Calculated properties

tetragonal HfGeTe(100) surface (P4/nmm), 9.6 Å thin film | SOGGA | average DOS within approximately ±0.2 eV of the Fermi level: 0.323 states/eV per atom
orthorhombic PuAl$_4$ (Imma) | DFT (LDA) (remark: not the ground state) | average DOS within approximately ±0.2 eV of the Fermi level: 1.593 states/eV per atom | near-E$_F$ spin polarization: 74.76 % | largest local magnetic moment (spin contribution): 4.787 μ_B
rhombohedral SrCoGe$_2$(11$\bar{2}$0) surface (R$\bar{3}$m), 6.0 Å thin film | DFT-PBEsol | average DOS within approximately ±0.2 eV of the Fermi level: 0.791 states/eV per atom
tetragonal RhGa$_4$(001) surface (P$\bar{4}$2$_1$c), 13.0 Å thin film | DFT-r2SCAN | average DOS within approximately ±0.2 eV of the Fermi level: 0.271 states/eV per atom
CuSn4 (P4/nbm) | HSEsol | average DOS within approximately ±0.2 eV of the Fermi level: 0.376 states/eV per atom
hexagonal CaLaNi$_4$Ge$_2$ (P$\bar{6}$m2) | r2SCAN+rVV10 | average DOS within approximately ±0.2 eV of the Fermi level: 0.593 states/eV per atom
rhombohedral Co$_2$Sb$_3$(10$\bar{1}$1) surface (R$\bar{3}$c), 10.5 Å thin film | r2SCAN+rVV10 | average DOS within approximately ±0.2 eV of the Fermi level: 0.805 states/eV per atom
Y3Co (Pnma), (100) surface, 3.4 Å film | DFT-PBEsol | average DOS within approximately ±0.2 eV of the Fermi level: 1.214 states/eV per atom
orthorhombic TaMoB(001) surface (Cmcm), 4.7 Å thin film | rev-vdW-DF2 | average DOS within approximately ±0.2 eV of the Fermi level: 0.496 states/eV per atom
rhombohedral BaMgAuZn(11$\bar{2}$0) surface (R3m), 7.0 Å thin film | HSE12s+SOC (remark: doubtful) | average DOS within approximately ±0.2 eV of the Fermi level: 0.526 states/eV per atom
ZrTiAg (P4/nmm), (001) surface, 9.3 Å film | r2SCAN+D3(BJ)-ATM | average DOS within approximately ±0.2 eV of the Fermi level: 1.141 states/eV per atom
rhombohedral Fe$_3$Ga$_2$(11$\bar{2}$0) surface (R$\bar{3}$m), 4.0 Å thin film | HSE12 (remark: doubtful: the cells may be in different spin or electronic states, so their differences needn't come from the stated change) | average DOS within approximately ±0.2 eV of the Fermi level: 0.154 states/eV per atom | near-E$_F$ spin polarization: 58.21 % | largest local magnetic moment (spin contribution): 3.290 μ_B
V3Ru2Fe2 (R-3m), (0001) surface, 5.9 Å film | DFT-r2SCAN (remark: doubtful) | average DOS within approximately ±0.2 eV of the Fermi level: 0.870 states/eV per atom | near-E$_F$ spin polarization: -32.88 % | largest local magnetic moment (spin contribution): 2.918 μ_B
hexagonal ZrAuGa (P$\bar{6}$m2) | DFT (LDA) | average DOS within approximately ±0.2 eV of the Fermi level: 0.332 states/eV per atom
monoclinic Ag$_5$Al$_3$ (C2/m) | DFT-PBEsol | average DOS within approximately ±0.2 eV of the Fermi level: 0.248 states/eV per atom
monoclinic Sr$_3$Mg$_2$Al$_4$(010) surface (C2/m), 9.6 Å thin film | DFT-HSE06 | average DOS within approximately ±0.2 eV of the Fermi level: 0.408 states/eV per atom
rhombohedral BaRh$_2$Sb (R$\bar{3}$m) | r2SCAN+rVV10 | average DOS within approximately ±0.2 eV of the Fermi level: 0.399 states/eV per atom | average Fermi velocity: 4.384 10⁵ m/s
Ti3Sn2N5 (C2/m), (100) surface, 15.0 Å film | DFT (LDA) | average DOS within approximately ±0.2 eV of the Fermi level: 0.226 states/eV per atom
monoclinic AgBrCl (P2$_1$/m), two-dimensional (2D) nanosheet, thickness 1 layer | DFT (LDA) | average DOS within approximately ±0.2 eV of the Fermi level: 1.012 states/eV per atom
monoclinic In$_4$AsSb$_3$(010) surface (C2/m), 8.3 Å thin film | DFT-r2SCAN | average DOS within approximately ±0.2 eV of the Fermi level: 0.500 states/eV per atom
orthorhombic VPd$_5$ (Cmmm) | vdW-DF-cx | average DOS within approximately ±0.2 eV of the Fermi level: 1.013 states/eV per atom | near-E$_F$ spin polarization: 41.28 % | largest local magnetic moment (spin contribution): 0.988 μ_B
trigonal CoPd(10$\bar{1}$0) surface (P$\bar{3}$m1), 4.6 Å thin film | DFT-HSE06 | average DOS within approximately ±0.2 eV of the Fermi level: 0.344 states/eV per atom | near-E$_F$ spin polarization: -30.58 % | largest local magnetic moment (spin contribution): 2.275 μ_B
rhombohedral Fe$_4$Co$_3$(0001) surface (R$\bar{3}$m), 5.7 Å thin film | DFT-HSE06 | average DOS within approximately ±0.2 eV of the Fermi level: 0.278 states/eV per atom | largest local magnetic moment (spin contribution): 3.400 μ_B
Mg3Zr4, (101) film, about 9 Å thick ({771} on the underlying cubic axes), with In for the outermost Mg | DFT-HSE06 | average DOS within approximately ±0.2 eV of the Fermi level: 0.696 states/eV per atom
monoclinic TaW$_2$S$_4$Se$_2$ (Cm) | SCAN+rVV10 | average DOS within approximately ±0.2 eV of the Fermi level: 0.318 states/eV per atom
orthorhombic SrAuGa$_2$Sn (Imm2) | DFT (LDA) | average DOS within approximately ±0.2 eV of the Fermi level: 0.316 states/eV per atom
tetragonal Ta$_3$Nb$_5$(110) surface (P4/mmm), 9.3 Å thin film | DFT-HSE06 | average DOS within approximately ±0.2 eV of the Fermi level: 1.034 states/eV per atom
delta′-dititanium nitride(101) surface (I4$_1$/amd), 14.9 Å thin film | DFT (LDA) | average DOS within approximately ±0.2 eV of the Fermi level: 0.696 states/eV per atom
tetragonal TaCo$_4$Ga$_3$(100) surface (I4/mmm), 8.2 Å thin film | DFT-HSE06 | average DOS within approximately ±0.2 eV of the Fermi level: 0.276 states/eV per atom | near-E$_F$ spin polarization: -11.54 % | largest local magnetic moment (spin contribution): 1.691 μ_B
β-TiCu$_4$(001) surface, 19.2 Å thin film | DFT-r2SCAN | average DOS within approximately ±0.2 eV of the Fermi level: 0.486 states/eV per atom
monoclinic iron thiochromite (FeCr$_2$S$_4$) (C2/m), (001) surface plane, 5.1 Å thin film | DFT-PBEsol | average DOS within approximately ±0.2 eV of the Fermi level: 0.484 states/eV per atom
rhombohedral Mn$_3$Co$_3$Si$_2$(11$\bar{2}$0) surface (R3m), 5.9 Å thin film | HSE03 | average DOS within approximately ±0.2 eV of the Fermi level: 0.174 states/eV per atom | near-E$_F$ spin polarization: 71.30 % | largest local magnetic moment (spin contribution): 4.125 μ_B